Formula, Space group, System, Method, Remark, Result
LaLuSc2Se6, P3m1, -1.5% uniaxial strain along [1-100], DFT (PBEsol), -, "hole mass (harmonic mean over directions) 0.275 m_e; energy relative to the unstrained cell -0.331 meV/atom; uniaxial stress, positive in tension 0.204 GPa"
MgCd₃ZnS₃Se₂, P1, P1 order with 47% unlike pairs, DFT (PBEsol), doubtful: it relaxed to a cell whose proportions differ from the given one's by over 8%, hole mass (harmonic mean over directions) 0.340 m_e; energy relative to the Cm order with 37% unlike pairs -11.56 meV/atom
ZrCo₃Al₂, P4/mmm, -, hybrid DFT (HSE06), -, density of states within about 0.2 eV of the Fermi level 0.356 states/eV per atom
MgTaCo₂, Fm3̄m, -, WC, -, volume 13 Å³/atom